DFT results

When a recoiling Ga atom in GaSb (F-43m) (bonded to 4 Sb, 144-atom cell at 0 K, kicked about 3° off [-1-1-1], 68° from pointing at a bonded neighbour, on a line that passes 2.3 Å from the Sb atom 4.5 Å ahead, one trajectory after a recoil of 6.31 eV) is calculated with r²SCAN molecular dynamics, the kinetic energy of the primary knock-on atom at 5.19 fs is 6.16 eV, the kinetic energy of the primary knock-on atom at 7.91 fs is 6.01 eV, the kinetic energy of the primary knock-on atom at 13.47 fs is 5.63 eV, the kinetic energy of the primary knock-on atom at 19.22 fs is 5.24 eV, the kinetic energy of the primary knock-on atom at 28.25 fs is 4.70 eV and the kinetic energy of the primary knock-on atom at 41.08 fs is 4.02 eV.
We ran r²SCAN molecular dynamics on a primary Al recoil in AlF₃ (aluminum trifluoride) (α-AlF₃ (176 atoms, 0 K), recoil from a site with 6 F neighbours, about 3° from [0001], 52° from the closest bond, line passing 1.4 Å from the F atom 1.1 Å along the path, one MD trajectory after a 9.09 eV kick) and found that its kinetic energy of the primary knock-on atom at 4.09 fs is 7.84 eV, its kinetic energy of the primary knock-on atom at 5.49 fs is 6.99 eV, its kinetic energy of the primary knock-on atom at 8.33 fs is 5.12 eV, its kinetic energy of the primary knock-on atom at 11.43 fs is 3.46 eV, its kinetic energy of the primary knock-on atom at 17.04 fs is 1.74 eV and its kinetic energy of the primary knock-on atom at 24.65 fs is 0.75 eV.
When a primary N recoil in BN (boron nitride) (hexagonal BN structure, bonded to 3 B, 192-atom cell at 0 K, at r2SCAN+rVV10's lattice, kicked about 3° off [10-10], 57° from pointing at a bonded neighbour, on a line that passes 0.1 Å from the B atom 2.9 Å ahead, one trajectory after a recoil of 32.6 eV) is calculated with r²SCAN molecular dynamics, the kinetic energy of the primary knock-on atom at 2.66 fs is 27.16 eV, the kinetic energy of the primary knock-on atom at 3.75 fs is 23.77 eV, the kinetic energy of the primary knock-on atom at 5.5 fs is 18.30 eV, the kinetic energy of the primary knock-on atom at 8.15 fs is 9.84 eV, the kinetic energy of the primary knock-on atom at 11.54 fs is 3.53 eV and the kinetic energy of the primary knock-on atom at 18.65 fs is 2.89 eV.